DFT results

In substituting for Si at the PtSi(110)/Si(111) interface, 1.3×10¹⁴ atoms/cm² by r²SCAN (remark: an idealized interface; this method failed its lab check) => E(Si site, bulk PtSi) − E(main interface site) 0.94 eV
Sr-terminated SrHfO3(010) with a Cu(001) overlayer by r²SCAN+rVV10 => film–substrate separation 2.32 Å
LuSi on a Si(110) substrate, with Ir segregation by r²SCAN with HSE06 band edges (remark: this method failed its lab check) => n-type Schottky barrier height 0.47 eV, p-type Schottky barrier height 0.65 eV
film of BaPd(010) (Cmcm) on CaMg2Bi2(10-11) (P-3m1) by r²SCAN+rVV10 (remark: this method failed a lab check: work of separation) => interface separation energy 0.79 J m⁻²
CdSnP2(110) (I-42d)/ZnSe(110) (F-43m) interface by HSE (remark: not checked against measurements) => barrier height for holes going from CdSnP2 to ZnSe 0.61 eV, barrier height for electrons going from ZnSe to CdSnP2 -0.54 eV
YB12 on a ZnS(001) substrate by r²SCAN => energy per unit interface area 1.40 J m⁻²
Zr3Ni on amorphous HfO2 by r²SCAN with HSE06 band edges (remark: a learned potential made the glass; doubtful) => p-type Schottky barrier height 4.373 eV
β-gallia-structured Ga2O3(100) with an Ag(001) overlayer by r²SCAN+rVV10 (remark: this method failed a lab check: a work of adhesion's change between two substrates) => work of interfacial separation per unit area 0.72 J m⁻², work of adhesion (limited to the metal's work of cohesion) 0.72 J m⁻², contact angle θ 116 °
PtCoO2(01−12) with an In(101) overlayer by r²SCAN+rVV10 => film–substrate separation 1.79 Å
film of PtSi(101) (Pnma) on Sn2S3(101) (Pnma) by r²SCAN+rVV10 (remark: this method failed a lab check: work of separation) => interface separation energy 0.75 J m⁻²
NbP(103) (I41md)/FeAs2(010) (Pnnm) by r²SCAN+rVV10 with HSE06 band edges (remark: this method failed a lab check: a barrier's change between two metals on one substrate) => n-type Schottky barrier height 0.38 eV, p-type Schottky barrier height 0.94 eV
ZrGe on an AlGaN2(0001) substrate by r²SCAN => energy per unit interface area 1.11 J m⁻²